HSE06 hybrid DFT gives a complex of sulfur on the oxygen site and fluorine on the oxygen site ($\mathrm{S_{O}}$–$\mathrm{F_{O}}$) in α-quartz silicon dioxide (space group P3$_{2}$21, No. 154) (charge 0, spin 1/2, about C1 symmetry, nucleus: O with 2 Si at 1.61 to 1.62 Å, 1.62 Å from the atom with the most spin) (remark: this charge is never the stable one) a p-projected spin magnetization within the atom's PAW sphere of 0.046 electrons.
r2SCAN meta-GGA gives an interstitial calcium atom ($\mathrm{Ca_{i}}$) in tetragonal Ta$_{4}$N$_{5}$ (space group I4/m, No. 87) (remark: not checked against measurements) a solution energy of Ca relative to bulk Ca of 0.29 eV.
RPBE//rev-vdW-DF2 gives Mo(CO)6* → Mo(CO)5* + CO* on silicon-terminated tetragonal MoSi2(112) with 6.1 preadsorbed Cl/nm² (supercell area of 1.65 nm²) (remark: the surface itself rearranges; the search may have missed a lower arrangement of the layer; may include a further rebuilding of the surface; it binds differently on the clean surface) a change in transition-state energy from the clean surface, with both energies relative to the gas of 0.16 eV.
r2SCAN meta-GGA predicts that a Zn atom (neighbours O at 1.94, 1.96 and 2.04 Å; nearest metal Ga at 2.55 Å; 1.87 Å from the defect) at an O vacancy holding one H (charge 0; as H on metal; the missing O was bonded to 1 In, 1 Ga and 2 Zn; nearest metals Zn at 1.9 Å, Ga at 1.9 Å, Zn at 2.4 Å, In at 2.4 Å and Ga at 2.6 Å) in amorphous In-Ga-Zn-O (In:Ga:Zn = 3:2:1) (remark: a learned potential made the glass; this form is never the stable one in HSE06) has a N$_{s}$↑ − N$_{s}$↓ in the atom's PAW sphere of 0.042 electrons, a p-projected spin density integrated over the atomic PAW sphere of 0.055 electrons and an atomic d spin population ρ$_{d}$ within the PAW radius of 0.025 electrons.
rev-vdW-DF2//r2SCAN+rVV10 gives the reaction Zr(OCH3)* + F* + CH3OH(g) → Zr(OCH3)2* + HF(g) at a top Zr atom (originally bonded to 6 F; already out on the surface, 6.4 Å from its lattice site) on m-ZrO$_{2}$($\bar{1}$11) fluorinated to 18.0 F per nm² (rebuilt surface, 1.33 nm² simulation cell) (remark: not checked against measurements; includes a rearrangement of the surface; the surface has many rebuilt forms, and lower ones may exist; the surface is metastable, as it has a lower form) an energy change on ligand uptake of -0.03 eV.
PBEsol ΔSCF on r2SCAN+rVV10 geometries gives an N atom (bonded to 2 C and Si, and to Hf of the surface) of intact adsorbed SiH3(NEt2) on hydroxylated monoclinic HfO2(-111), with 2.3 terminal OH and 2.3 bridging OH per nm² (coverage 0.76 per nm²) (remark: not checked against measurements) a core-level N 1s binding-energy shift (relative to N bonded to 2 C and Si in gaseous SiH3(NEt2)) of -0.96 eV.
r2SCAN meta-GGA predicts that a freestanding [0001]-oriented nanowire, 0.97 nm in diameter, of trigonal Pt$_{2}$Al$_{3}$ (space group P$\bar{3}$m1, No. 164) (24-atom Al$_{14}$Pt$_{10}$ repeat unit, axial transport at 300 K) (remark: not checked against measurements) has a ballistic Landauer conductance of 4.70 G₀, a specific ballistic conductance G$_{b}$/A of 0.495 ×10¹⁵ S/m², a ratio of ballistic conductance per cross-sectional area to that of the bulk of 1.54 and a conductivity ratio σ/σ$_{bulk}$ assuming equal, constant relaxation times of 1.06.
r2SCAN on HSE06 geometries gives a complex of hafnium on the yttrium site and calcium on the yttrium site ($\mathrm{Hf_{Y}}$–$\mathrm{Ca_{Y}}$) in cubic yttrium(III) oxide (space group Ia$\bar{3}$, No. 206) (charge +1, spin 1/2, on the Y site with 6 O at a mean 2.28 Å and the Y site with 6 O at a mean 2.28 Å, about C1 symmetry, nucleus: O with 4 Y at 2.25 to 2.33 Å, 2.85 Å from the atom with the most spin) a spin-up minus spin-down electron count in the atom's Voronoi cell of 0.083 electrons.
PBEsol on r2SCAN geometries predicts that iridium diffusing by the vacancy mechanism in hexagonal VN (vanadium mononitride) (space group P$\bar{6}$m2, No. 187) (on the V sublattice, in a pair with one V vacancy) (remark: not checked against measurements) has a solute–vacancy binding energy (positive = attractive) of 0.79 eV.
r2SCAN+rVV10//rev-vdW-DF2 gives the dissociation of adsorbed CH$_{3}$CH$_{2}$I into adsorbed C$_{2}$H$_{5}$ and I on Cl-precovered Ru(0001) (5.9 Cl atoms per nm²) (periodic surface cell of 1.02 square nanometres) (remark: the same calculation in rev-vdW-DF2 missed its lab check on clean surfaces' barriers) an activation energy from the adsorbed reactant of 1.06 eV, a reverse barrier height, E$_{b}$,rev, from products at infinite separation on the surface of 2.00 eV and a change in transition-state energy from the clean surface, with both energies relative to the gas of 1.26 eV.
PBEsol on r2SCAN+rVV10 geometries predicts that a free-standing (101) slab of tetragonal (P42/nmc) Hf$_{0.5}$Zr$_{0.5}$O$_{2}$ with 6 cation layers (indices on a 3.6×3.6×5.2 Å cell, alternating Hf and Zr planes, no adsorbates, 2 Ga substituting Hf plus 1 O vacancy per 45 Å² supercell, dopants in the mid-film layers) (remark: not checked against measurements; the doped film is only metastable) has a dopant solution energy per Ga atom, β-Ga$_{2}$O$_{3}$ consumed and monoclinic HfO$_{2}$ released of 0.745 eV per Ga and a magnitude of the doping-induced change in the vacuum-level step of 0.06 eV.
r2SCAN meta-GGA predicts that a complex of titanium on the silicon site and magnesium on the silicon site ($\mathrm{Ti_{Si}}$–$\mathrm{Mg_{Si}}$) in 4H-silicon carbide (4H polytype, charge 0, C1 symmetry, atom: the defect's Mg, with 4 C as neighbours) (remark: the ground state's spin is unsure) has a largest eigenvalue of the on-site force-constant matrix (all other atoms held fixed) of 13.8 eV/Å², a self-force constant along the middle principal axis with the rest of the lattice frozen of 10.1 eV/Å² and a lowest eigenvalue of the single-atom Hessian (all other atoms frozen) of 8.59 eV/Å².